crystal, symmetry, case, theory, remark, result
M-holmium tantalate, -, self-trapped electron polaron, DFT-r2SCAN, -, EST 0.63 eV; energy level below the conduction band minimum 1.62 eV; lattice distortion energy 0.99 eV; migration barrier 0.16 eV
AlK2LiP2, Ibam, self-trapped electron polaron, DFT-r2SCAN, no self-trapped carrier was found, EST 0.00 eV